Calculated properties

When an isolated Ru adatom on Ta(110) with 25% Al in the top layer is calculated with r2SCAN+rVV10 (remark: the added element's arrangement is assumed), the shortest distance to an Ta atom at the transition state of the lowest-barrier hop is 2.33 Å, the transition-state height above the clean surface's topmost atom, for the lowest-barrier hop is 1.62 Å, the Bader charge at the transition state of the lowest-barrier hop is -1.34 e and the unsigned Hirshfeld spin moment of the adatom in the transition state for the easiest hop is 0.00 Bohr magnetons.